Li2HgI4 in I-42m, tetragonal by r2SCAN+rVV10 -> shortest Li–I bond length 2.74 angstrom, shortest Hg–I bond length 2.83 angstrom
La2CoPdO6 in R-3, rhombohedral by r2SCAN+U -> shortest Pd–O bond length 2.01 angstrom, shortest Co–O bond length 2.04 angstrom, shortest La–O bond length 2.38 angstrom
Tl2BiP2S7 in C2/c, monoclinic by r2SCAN+rVV10 -> shortest P–S bond length 1.98 angstrom, shortest Bi–S bond length 2.77 angstrom, shortest Tl–S bond length 3.09 angstrom
CoIrGa2 in Fm-3m, cubic by r²SCAN -> shortest Co–Ga bond length 2.57 angstrom, shortest Ir–Ga bond length 2.57 angstrom
SrScPuO6 in P-31c, trigonal by r²SCAN -> shortest Pu–O bond length 2.00 angstrom, shortest Sc–O bond length 2.11 angstrom, shortest Sr–O bond length 2.54 angstrom
MgPt4Cu3 in Pmma, orthorhombic by r²SCAN -> shortest Pt–Cu bond length 2.60 angstrom, shortest Mg–Pt bond length 2.66 angstrom
CaAgScTe3 in P2_1/m, monoclinic by r2SCAN+rVV10 -> shortest Ag–Te bond length 2.75 angstrom, shortest Sc–Te bond length 2.94 angstrom, shortest Ca–Te bond length 3.20 angstrom
C21H17AsO in P2_1, monoclinic by r2SCAN+rVV10 -> shortest C–H bond length 1.08 angstrom, first-neighbor distance r(C–C) 1.35 angstrom, shortest C–O bond length 1.35 angstrom, shortest C–As bond length 1.94 angstrom
RbUF5 in P2_1/c, monoclinic by r2SCAN+U -> shortest U–F bond length 2.15 angstrom, shortest Rb–F bond length 2.80 angstrom
HfMo3 in Immm, orthorhombic by r²SCAN -> first-neighbor distance r(Mo–Mo) 2.71 angstrom, shortest Hf–Mo bond length 2.79 angstrom
Cs2LiWF6 in Pmmn, orthorhombic by r2SCAN+U -> shortest Li–F bond length 1.94 angstrom, shortest W–F bond length 2.06 angstrom, shortest Cs–F bond length 2.95 angstrom
Ca2Sn2Bi3 in C2/m, monoclinic by r2SCAN+rVV10 -> first-neighbor distance r(Sn–Sn) 2.89 angstrom, shortest Sn–Bi bond length 2.91 angstrom, shortest Ca–Bi bond length 3.30 angstrom